Pb3SeTe2 (P-3m1), (10-10) surface, 15.8 Å film; LDA (remark: doubtful: it includes the strain energy of another functional's geometry); specific surface energy: 0.45 J/m²
HfO$_{2}$ (hafnium oxide) (Pca2$_{1}$, no. 29), (100) surface, 5.2 Å thick; AM05 (remark: doubtful: it includes the strain energy of another functional's geometry); specific surface energy: 1.34 J/m²
In$_{2}$B(001) surface (Pnnm, no. 58), 7.6 Å thick; PET-OMat-S (machine-learned potential); specific surface energy: 0.57 J/m²
gamma-TiAl (P4/mmm), (101) surface, 13.9 Å film; WC (remark: doubtful: it includes the strain energy of another functional's geometry); specific surface energy: 1.85 J/m²
GaAlNAs (R3m), (11-20) surface, 3.6 Å film; r²SCAN+rVV10 (remark: doubtful: it includes the strain energy of another functional's geometry); specific surface energy: 0.38 J/m²
ordered Ga$_{0.5}$Al$_{0.5}$(100) surface (Aem2, no. 39), 9.1 Å thick; PET-OMat-S (machine-learned potential); specific surface energy: 0.65 J/m²
InAlS3 (R-3), (10-10) surface, 7.3 Å film; SCAN (remark: doubtful: it includes the strain energy of another functional's geometry); specific surface energy: 0.31 J/m²
CuPt-ordered In$_{0.5}$Ga$_{0.5}$P(11$\bar{2}$0) surface (R3m, no. 160), 8.0 Å thick; PET-MAD-S 1.6 (machine-learned potential); specific surface energy: 0.72 J/m²
SnCdSeTe (R3m), (11-20) surface, 6.4 Å film; r²SCAN (remark: doubtful: it includes the strain energy of another functional's geometry); specific surface energy: 0.17 J/m²
Mo$_{2}$Ti$_{2}$CN$_{3}$(100) surface (Imm2, no. 44), 4.3 Å thick; MACE-MPA-0 (machine-learned potential); specific surface energy: 2.28 J/m²
Zn$_{2}$SnO$_{4}$ (zinc orthostannate) (Pbam, no. 55), (010) surface, 14.6 Å thick; MS2 (remark: doubtful: it includes the strain energy of another functional's geometry); specific surface energy: 0.54 J/m²
ZnCu(10$\bar{1}$0) surface (R$\bar{3}$m, no. 166), 5.3 Å thick; PBEsol; specific surface energy: 1.39 J/m²